First-principles data

Q: What does r2SCAN+U+rVV10 give for trigonal Na6Mn3Br14 (P3)?
A: The hole mass (in the ab plane) is 16 m_e and the hole mass (along c) is 3.5 m_e.

Task: estimate the r2SCAN result for monoclinic Sr2InSn (P21/m).
Answer: shear modulus 23.4 GPa, Young's modulus 56.8 GPa, Poisson ratio 0.21, density 4.76 g/cm³, hydrostatic bulk modulus 32.9 GPa and universal anisotropy index 0.25

Q: What does r2SCAN give for monoclinic Sc8RhGa2 (C2/m)?
A: The states at the Fermi level per eV per atom of its element (Sc 3d) is 0.56, the states at the Fermi level per eV per atom of its element (Rh 4d) is 0.13, the states at the Fermi level per eV per atom of its element (Ga 4s) is 0.013 and the states at the Fermi level per eV per atom of its element (Ga 4p) is 0.13.

Q: What does r2SCAN give for monoclinic ordered CaPtIn1.5Ga0.5 (Cm)?
A: The volume is 21.8 Å³ per atom.